DFT results

- 3C-silicon carbide [F-43m], substitutional Mg impurity at the Si site, charge -2: DFT (r2SCAN) d_Mg–C (4 nearest C) 2.08 Å, radial force constant k$_{r}$ between Mg and each of its 4 nearest C neighbours 7.4 eV/Å²